* zinc-blende CdSe (F-43m), (110) surface, 8.6 Å film: PBE+D3(BJ) E_vac − E_CBM 4.25 eV; vs measured: CdSe (wurtzite, P63mc): electron affinity 4.95 eV (300 K)
* BiSbSeSTe, sheet: PBEsol E_vac − E_CBM 4.80 eV
* SnGeS2Se2 (Pm), nanosheet, 2 layers: SCAN (remark: doubtful) E_vac − E_CBM 6.07 eV
* Ga3P2Sb (Imm2), (010)-oriented surface, 18.2 Å film: PBEsol E_vac − E_CBM 4.13 eV
* AlInPSb (R3m), (11-20)-oriented surface, 6.3 Å film: PBE E_vac − E_CBM 4.81 eV
* zinc-blende AlAs (F-43m), (110) surface, 10.0 Å film: MS2 E_vac − E_CBM 4.48 eV; vs measured: AlAs (F-43m): electron affinity 3.5 eV (300 K)
* rhombohedral GeTe, (11-20)-oriented surface, 12.5 Å film: PBEsol E_vac − E_CBM 4.14 eV; vs measured: GeTe (R3m): electron affinity 4.2 eV (2e+20 carriers per cm³, from Al-Al2O3-GeTe junction, tunnelling)
* NaSrP (P-62m), (10-10) surface, 20.0 Å film: PBE0@PBE E_vac − E_CBM 1.64 eV